monoclinic Cs$_2$SiH$_4$F$_2$ (#12) | r2SCAN meta-GGA | closest Si–H contact distance: 1.58 Å | closest Si–F contact distance: 1.78 Å | closest Cs–H contact distance: 3.01 Å
tetragonal CaLa$_2$BiN (#123) | r2SCAN+rVV10 | closest Ca–N contact distance: 2.47 Å | closest La–N contact distance: 2.54 Å | closest La–Bi contact distance: 3.54 Å
orthorhombic VRh$_6$Zn$_5$ (#65) | r2SCAN meta-GGA | closest V–Rh contact distance: 2.54 Å | closest Rh–Zn contact distance: 2.56 Å
orthorhombic Ta$_6$Nb$_5$Al (#71) | r2SCAN meta-GGA | d$_{NN}$(Nb–Nb): 2.81 Å | closest Ta–Nb contact distance: 2.83 Å | closest Ta–Al contact distance: 2.84 Å